Calculated properties

When AuScO₂ (#194) is calculated with r2SCAN, the shear modulus is 44 GPa and the E-modulus is 121 GPa.

We ran r2SCAN+rVV10 on ScIn₃S₆ (#146) and found that its shear modulus is 30 GPa and its E-modulus is 81 GPa.

We ran r2SCAN on Hf₂InN (#194) and found that its shear modulus is 96 GPa and its E-modulus is 240 GPa.

When HfSe₅ (#63) is calculated with r2SCAN+rVV10, the shear modulus is 15 GPa and the E-modulus is 40 GPa.

When Cu₈Hg₃RhSi₄Te₈Se₈ (#5) is calculated with r2SCAN+rVV10, the shear modulus is 23 GPa and the E-modulus is 61 GPa.

When ZrNi₄Sn (#216) is calculated with PBEsol, the shear modulus is 72 GPa and the E-modulus is 191 GPa.

We ran r2SCAN on Gd2HfB4 (C2/m) and found that its shear modulus is 47 GPa and its E-modulus is 123 GPa.

We ran PBEsol on Sc₅Ge₃ (#193) and found that its shear modulus is 72 GPa and its E-modulus is 172 GPa.

We ran r2SCAN+rVV10 on Y₂SnI₂ (#166) and found that its shear modulus is 15 GPa and its E-modulus is 37 GPa.

When molybdenum diphosphide (#36) is calculated with r2SCAN, the shear modulus is 135 GPa and the E-modulus is 325 GPa.

We ran r2SCAN on Ba₂Ag₂Te₃ (#12) and found that its shear modulus is 16 GPa and its E-modulus is 41 GPa.

We ran r2SCAN on MgAg₂In (#225) and found that its shear modulus is 27 GPa and its E-modulus is 73 GPa.

We ran r2SCAN on Sr₉Cu₂Zn₄O₁₄ (#12) and found that its shear modulus is 43 GPa and its E-modulus is 112 GPa.

When Ti₃NbAl₂C₂ (#156) is calculated with PBEsol, the shear modulus is 122 GPa and the E-modulus is 291 GPa.

When Sc₄As₃Te (#65) is calculated with r2SCAN, the shear modulus is 58 GPa and the E-modulus is 142 GPa.

We ran r2SCAN+rVV10 on Gd₅N (#166) and found that its shear modulus is 21 GPa and its E-modulus is 56 GPa.